Q: What does r²SCAN on HSE06 geometries give for Ge on Si's site next to interstitial Cr in diamond cubic Si (Fd-3m) (charge +1, spin 5/2, about C2v symmetry, nucleus: Cr with 9 Si at 2.47 to 2.76 Å and 1 Ge at 2.78 Å, part of the defect and with the most spin) (remark: not checked against measurements)?
A: The chromium-53 nuclear quadrupole coupling constant (NQCC) is 0.12 MHz.

Q: What does r²SCAN on HSE06 geometries give for Cr on the Si site in 4H-carborundum (P63mc) (4H polytype, charge -1, spin 3/2, on the quasi-cubic site of Si, about Cs symmetry, nucleus: Cr with 4 C at 2.00 to 2.03 Å, part of the defect and with the most spin) (remark: not checked against measurements)?
A: The chromium-53 nuclear quadrupole coupling constant (NQCC) is 28.9 MHz.